crystal & symmetry & case & method & remark & result \\
\hline
indium arsenide & - & (110)-cut slab, around 13 angstroms thick, outermost arsenic swapped out for phosphorus & DFT (PBE) & - & valence band maximum below the vacuum level 4.98 eV \\
rhombohedral BiSbSe2Te & R3m & - & DFT (PBEsol) & doubtful: the gap is so narrow that the bands may be inverted & effective mass of electrons 0.11 m₀ \\